First-principles data

At the harmonic transition-state theory on RPBE//rev-vdW-DF2 level, the reaction SiCl3I* → SiCl3* + I* on Ru/Si-terminated CsCl-type RuSi(110) (remark: the reactant is unbound in this method, so this means little) shows a log10 kf(200 °C) in s⁻¹ of 6.0, a log10 kf(300 °C) in s⁻¹ of 7.2 and a log10 kf(400 °C) in s⁻¹ of 8.0. At the harmonic transition-state theory on r2SCAN+rVV10//rev-vdW-DF2 level, the conversion of adsorbed CHCHC(O)CHCHC and adsorbed oxygen into adsorbed CCHCHC(O)CHC and adsorbed OH on Mo(110) (remark: the same calculation in rev-vdW-DF2 missed its lab check on barriers) shows a log10(kf/s⁻¹) at 200 °C, per site at unit coverages of -3.6, a log10(kf/s⁻¹) at 300 °C, per site at unit coverages of -0.7, a log10(kf/s⁻¹) at 400 °C, per site at unit coverages of 1.4 and a log10 of the site-normalized backward rate constant in s⁻¹ at unit coverages, 300 °C of 7.1. At the harmonic transition-state theory on rev-vdW-DF2 level, the loss of one F atom from adsorbed SiF₂N(CH₃)₂ to the Co/Si-terminated CoSi(100) surface, leaving SiFN(CH₃)₂* and F* (remark: this method missed its lab check on barriers) shows a log10 kf(200 °C) in s⁻¹ of 1.0, a log10 kf(300 °C) in s⁻¹ of 3.0, a log10 kf(400 °C) in s⁻¹ of 4.4 and a log10 of the site-normalized backward rate constant in s⁻¹ at unit coverages, 300 °C of 9.9. At the harmonic transition-state theory on r2SCAN+rVV10//rev-vdW-DF2 level, the bond scission step Ni(CH₂CHCH₂)* → Ni(CH₂CHCH)* + H* on the Al/Ni-terminated (110) facet of NiAl decorated with Al adatoms at 12.8 nm⁻² (periodic surface cell of 0.94 square nanometres) (remark: the same calculation in rev-vdW-DF2 missed its lab check on clean surfaces' barriers; the barrier may be too high, as the path starts above the reactants' lowest state; the surface itself rearranges; the barrier may be too low, as DFT didn't follow the whole path) shows a log10 kf(200 °C) in s⁻¹ of -6.3, a log10 kf(300 °C) in s⁻¹ of -3.2, a log10 kf(400 °C) in s⁻¹ of -1.0 and a log10 of the site-normalized backward rate constant in s⁻¹ at unit coverages, 300 °C of 2.3. According to harmonic transition-state theory on RPBE//rev-vdW-DF2, WBr₄(ads) → WBr₃(ads) + Br(ads) on the W(110) surface (remark: the barrier may be too low, as DFT didn't follow the whole path; a reactant or product has no intact minimum) has a log10 kf(200 °C) in s⁻¹ of 11.1, a log10 kf(300 °C) in s⁻¹ of 11.3 and a log10 kf(400 °C) in s⁻¹ of 11.5. At the harmonic transition-state theory on optB88-vdW//rev-vdW-DF2 level, bond cleavage in adsorbed HCO yielding CH* + O* on the Mo/Si termination of tetragonal MoSi₂(110) (remark: the same calculation in rev-vdW-DF2 missed its lab check on barriers) shows a log10 kf(200 °C) in s⁻¹ of 9.3, a log10 kf(300 °C) in s⁻¹ of 10.0, a log10 kf(400 °C) in s⁻¹ of 10.5 and a log10 of the site-normalized backward rate constant in s⁻¹ at unit coverages, 300 °C of -3.1. At the harmonic transition-state theory on optB88-vdW//rev-vdW-DF2 level, the reaction COOH* → CO* + OH* on Si-terminated TaSi2(10-12) (remark: the same calculation in rev-vdW-DF2 missed its lab check on barriers; the surface itself rearranges) shows a log10 kf(200 °C) in s⁻¹ of 4.3, a log10 kf(300 °C) in s⁻¹ of 5.8, a log10 kf(400 °C) in s⁻¹ of 6.8 and a log10 of the site-normalized backward rate constant in s⁻¹ at unit coverages, 300 °C of -4.0. According to harmonic transition-state theory on rev-vdW-DF2, the loss of one O atom from adsorbed CO₂ to the N/Ti-terminated TiN(100) surface, leaving CO* and O* (remark: this method missed its lab check on barriers) has a log10 kf(200 °C) in s⁻¹ of 7.9, a log10 kf(300 °C) in s⁻¹ of 9.1, a log10 kf(400 °C) in s⁻¹ of 9.9, a log10 of the site-normalized backward rate constant in s⁻¹ at unit coverages, 300 °C of 8.3 and a log10 of the fraction of gas-phase collisions with the surface that lead to reaction at 300 °C of -0.5.